First-principles data

With HISS, we obtain for V3W5 (Im-3m) a calculated VBM–CBM gap of 0.00 eV. With DFT-PBEsol, we obtain for Zr2SbS (R3m, #160) (on the lattice of Ti2SbS) a N(E) within ~0.2 eV of EF of 0.465 states/eV per atom, a mean carrier speed at the Fermi energy of 6.064 10⁵ m/s, a Drude ħω_p (rms average over x, y and z) of 5.435 eV, a bare in-plane plasma frequency ωp,ab of 5.401 eV, a bare c-axis plasma frequency ωp,c of 5.502 eV and an orientation-averaged ρλ product of 11.16 10⁻¹⁶ Ω m². With DFT-r2SCAN, we obtain for Ag2Al2SSe3 (C2) a CBM effective mass of 0.18 m_e. With PET-MAD-S 1.6 (machine-learned potential), we obtain for ScInAl2N4 (P-4m2) (+2.4% biaxial strain in the (100) plane, other dimensions held) an E_strained − E_unstrained of 18.05 meV atom⁻¹ and an avg. in-plane stress (+ = tension) of 9.117 GPa.